Calculated properties

α-cristobalite SiO2(101) with a single-silanol density of 4.9 nm⁻², band of the symmetric Mo-Cl stretch of Cl bonded to Mo (one mode per cell) at the reacting site before the step O-MoCl4* + AlMe3 → O-MoMeCl3* + AlMe2Cl (earlier: MoCl5 binds at O-H and loses Cl as HCl), simulation cell of 1.6 nm² by rev-vdW-DF2 (remark: not checked against measurements) => infrared intensity per cell for polarization perpendicular to the surface 18 km/mol